Computed values

- the reaction Al(dmap)Cl* → AlCl* + dmap* on Al/Cu-terminated θ-CuAl2(101), dmap: 1-dimethylamino-2-propoxide: rev-vdW-DF2 (remark: this method missed its lab check) activation barrier from the adsorbed reactant 1.34 eV
- Ti-site Al at the Σ5 (210)[001] symmetric tilt grain boundary of cubic rock-salt TiN, one solute per 0.80 nm² of boundary area: RPBE (remark: not checked against measurements) Rice-Wang change in the work of separation per solute atom (negative if embrittling) (solute at its most stable site on either fracture surface) 0.09 eV
- a-Hf0.5Zr0.5O2-coated a-SiO2, Hf atom (bonded to 1 H at 1.80 Å and 5 O at 2.04 to 2.27 Å; bonded to the added H; 1.0 Å into the amorphous Hf0.5Zr0.5O2 from the interface) at interstitial H (charge -1; 0.5 Å into the amorphous SiO2 from the interface) in a stack: DFT-HSE06 (remark: one small model of the interface; includes a wider rearrangement of the stack) intrinsic-atomic-orbital (IAO) charge of Hf (ground state) 1.45 e
- interface between SiO2 and Si(001) in model 2, Si dangling bond (backed by three Si, a centre of the Pb family) with added F near the interface, depth in Si = 1.1 Å, relative to interface 1: DFT-HSE06 (remark: one site in one model) net spin moment (charge state 0) 0.00 μB, length of the F atom's shortest bond, to Si (charge state 0) 1.614 Å, intrinsic atomic orbital (IAO) charge of the F atom (charge state 0) -0.54 e
- hexagonal gallium nitride, complex formed by a Ge atom occupying a Ga lattice site and a Be atom occupying a Ga lattice site (Ge_Ga–Be_Ga), energetically preferred configuration in each charge state: DFT-HSE06 (remark: not checked against measurements) lowest principal value of the elastic dipole (positive if it expands the crystal) (charge 0) -11.0 eV, middle principal value of the elastic dipole (positive if it expands the crystal) (charge 0) -10.7 eV, highest principal value of the elastic dipole (positive if it expands the crystal) (charge 0) -9.7 eV
- loss of a C atom from CC(O)O* to the Pt(111) surface, leaving CO2* + C*: harmonic transition-state theory on optB88-vdW//rev-vdW-DF2 (remark: the same calculation in rev-vdW-DF2 missed its lab check on barriers) log10 of the forward rate constant in s⁻¹ (200 °C) 10.2, log10 of the forward rate constant in s⁻¹ (300 °C) 10.9, log10 of the forward rate constant in s⁻¹ (400 °C) 11.5, log10 of the backward rate constant in s⁻¹ (300 °C, per site at unit coverages) 2.4
- amorphous InGaZnO4 with 6.9 OH per nm², reaction O-SiH2Cl* + H2O → O-SiH2(OH)* + HCl (co-reactant's ligand exchange; following O-H* + SiH2Cl2 → O-SiH2Cl* + HCl; the grafted Si is bonded to one O of the surface), 1.16 nm² cell: HSE06-D3(BJ)//r2SCAN+rVV10 (remark: not checked against measurements; one patch of a glass that a learned potential made) adsorption energy before reaction (negative if bound) -0.73 eV, reaction energy (from the separated reactants to the separated products, at the best site found) -0.09 eV
- diffusion of the pair of substitutional S and a vacancy on Al sites along the Σ5 (310)[001] symmetric tilt grain boundary in CsCl-type RhAl: DFT-r2SCAN (remark: not checked against measurements) migration barrier (along [001]) 1.65 eV, migration barrier (along [1-30]) 4.42 eV, migration barrier in the easiest direction minus the bulk's -0.46 eV, migration barrier in the easiest direction minus the bulk's, plus the segregation energy -3.06 eV
- aminated m-HfO2(001) carrying 3.8 μ2-NH2 and 3.8 μ2-OH per nm², band of the twist of NH2 bonded to two Hf (mixed with the wag of NH2 bonded to two Hf; 2 modes per cell) at the reacting site before the step N-H* + MoO2Cl2 → N-MoO2Cl* + HCl, simulation cell of 1.1 nm²: DFT-PBEsol (remark: not checked against measurements; rough, from few k-points) infrared intensity (per cell, summed over both in-plane directions) 55 km/mol
- vacant oxygen site near the boundary between amorphous Al2O3 and the (-201) face of β-phase Ga2O3, site with 3 Ga nearest neighbours, 1.1 Å into β-Ga2O3 from interface 1: DFT-HSE06 (remark: one site in one model; not converged with the cell's size; this method missed its lab check; includes rebonding) mass-weighted displacement ΔQ between the charge states (+2/0) 15.1 amu^½ Å
- cristobalite-like germanium diselenide [I-42d], N interstitial (N_i): DD-RSH-CAM (remark: a lower state may be missing; this method missed its lab check) transition level above valence band (+1/0) 1.07 eV, transition level below conduction band (+1/0) 1.78 eV, transition level above valence band (0/-1) 1.65 eV, transition level below conduction band (0/-1) 1.20 eV
- β-Si3N4(0001) with 6.0 NH2 and 6.0 NH per nm², N atom (in a molecule with no bond to the surface; bonded to 2 C and Ta; N-C 1.45 to 1.46 Å, N-Ta 1.98 Å) of intact adsorbed Ta(NMe2)5, coverage 0.67 per nm²: HSE06 ΔSCF on r2SCAN+rVV10 geometries (remark: its lab check passed, but had no case like this) core-level N 1s binding energy (from the vacuum level of the adsorbate-free surface, calibrated to one measured line) 402.41 eV, core-level N 1s binding-energy shift (relative to the substrate's own line) 1.98 eV
- m-zirconia, complex formed by a vacancy on the O sublattice and a Ta atom occupying a Zr lattice site (V_O–Ta_Zr), charge +1, on the O site with 4 Zr at 2.15 to 2.27 Å, atom: O with 1 Ta at 1.94 Å and 2 Zr at 2.15 to 2.18 Å, 1.9 Å from the defect: HSE06 ΔSCF on r2SCAN geometries (remark: such values missed their lab check) core-level O 1s binding-energy shift (relative to the same site in the perfect crystal) 0.60 eV, core-level O 1s binding-energy shift (relative to the mean over O's sites in the perfect crystal) 0.35 eV
- amorphous SiO2 with 4.1 OH per nm², band of the Hf-N stretch of N bonded to two C and Hf (mixed with the rock of CH3 bonded to C; the higher in wavenumber of 2 such; one mode per cell) at the reacting site before the step O-H* + (O)2Hf(NEtMe)2* → (O)3Hf(NEtMe)* + HNEtMe (earlier: Hf(NEtMe)4 binds at O-H and loses NEtMe as HNEtMe, then the grafted group loses NEtMe as HNEtMe to another O-H), 1.5 nm² cell: r2SCAN+rVV10 (remark: such values missed their lab check in r2SCAN+rVV10; one small patch, and a learned potential made the glass) harmonic wavenumber 582 cm-1, harmonic wavenumber with D in place of H 506 cm-1
- Al(hfac) adsorbed on Rh(100), hfac: hexafluoroacetylacetonate: r2SCAN+rVV10//rev-vdW-DF2 (remark: the same calculation in rev-vdW-DF2 missed its lab check) formation energy (against Al(s), H2O(g), CH4(g), HF(g) and H2(g)) 5.80 eV
- the gas-phase protolysis Rh(hfac)(CO)2 + (CH3)2NNH2 → Rh(CH3N(CH3)NH)(CO)2 + Hhfac, Hhfac: hexafluoroacetylacetone (enol), hfac: hexafluoroacetylacetonate: ωB97X-D3(BJ) transition-state entropy at 298 K and 1 bar (relative to the separated reactants, singlet path, step 1 of 2) -185.2 J/(mol K), zero-point contribution to the transition-state enthalpy (relative to the separated reactants, singlet path, step 1 of 2) 4.2 kJ/mol
- near-interface Si dangling bond (back bonds to two Si, one O) with S added, HfO2/SiO2 on Si(001), at a depth of 0.6 Å in Si, measured from interface 1 between its upper (001) face and SiO2: DFT-HSE06 (remark: one site in one model; the site was built around H, so may be tight; a lower structure may be missing; not checked against measurements) binding energy (positive if bound) relative to a free S atom (charge -1 before and after) 4.35 eV, binding energy (positive if bound) relative to a free S atom (Fermi level at mid-gap of Si) 3.56 eV, binding energy (positive if bound) relative to a free S atom (Fermi level at the CBM of Si) 4.12 eV
- bare wurtzite ZnO(10-10), ordered monolayer of the amine C10H6F17N (R-NH2 → RNH2*, R = 1H,1H,2H,2H-perfluorodecyl), 2.39 molecules per nm², 2 per cell: r2SCAN+rVV10 on rev-vdW-DF2 geometries (remark: not checked against measurements) reaction energy per molecule (from the uncoated surface and the gas, negative if favourable) -2.48 eV
- oxygen vacancy in amorphous In–Si–O (In:Si = 5:1): DD-PBE0 (remark: a learned potential made the glass; leaves out levels buried in the valence band; some of its traps are shallow in r2SCAN, and may ionise in a larger cell) standard deviation over sites of the filled Kohn-Sham defect level (charge 0) 0.52 eV
- ordered Hf0.5Zr0.5O2 [Pc], complex formed by an Y atom occupying a Hf lattice site and a Sc atom occupying a Hf lattice site (Y_Hf–Sc_Hf), polar orthorhombic phase, Hf and Zr in alternate (001) planes, charge -1, spin 1/2, about C1 symmetry, nucleus: Y with 7 O at 2.16 to 2.43 Å, part of the defect, 2.43 Å from the atom with the most spin: DFT-HSE06 (remark: this charge is never the stable one; the isotropic part lacks core polarization) isotropic ⁸⁹Y hyperfine coupling a -3.37 MHz, axial ⁸⁹Y hyperfine coupling b (A∥ = a + 2b) -1.96 MHz
- amorphous 3:2:1 indium-gallium-zinc oxide, O atom (bonded to 3 In and 1 Zn; 2.89 Å from the defect) at an O vacancy (charge 0; the missing O was bonded to 2 In, 1 Ga and 1 Zn; nearest metals Zn at 1.5 Å, Ga at 1.7 Å, In at 2.2 Å, In at 2.7 Å and In at 3.2 Å): HSE06 on r2SCAN geometries (remark: such values missed their lab check; a learned potential made the glass) quadrupole coupling C_Q of ¹⁷O -2.04 MHz
- crystalline LiF [Fm-3m], etch reaction LiF(s) + DME(g) → LiF(DME)(g) (DME = 1,2-dimethoxyethane): ωB97M-V//r2SCAN+rVV10 (remark: only r2SCAN+rVV10 has a lab check's verdict) overall reaction energy per atom removed 1.71 eV
- a-Al2O3-coated a-InGaZnO4, In atom (bonded to 5 O at 2.06 to 2.22 Å; 3.3 Å from the defect's centre; 1.3 Å into the amorphous InGaZnO4 from the interface) at an O vacancy with added S (charge +2; 0.7 Å into the amorphous InGaZnO4 from the interface) in a stack: r2SCAN ΔSCF on HSE06 geometries (remark: atoms' shifts narrowly missed their lab check; one small model of the interface; includes a wider rearrangement of the stack; atoms move off their sites) core-level In 3d binding-energy shift (relative to the same atom without the defect) 0.12 eV
- ZnO (P63mc) at a doping level of 1.2×10²¹ cm⁻³ (2.78% substitution of Zn by Ge), without spin-orbit coupling, r2SCAN cell size and shape kept as before doping, periodically spaced neutral dopants, local point group 3m: DFT-r2SCAN (remark: the same calculation in HSE06 missed its lab check; another form is close in energy, and other methods may prefer it; the Fermi level is uncertain) Fermi level above the valence band edge 2.718 eV, rise of the absorption edge 1.698 eV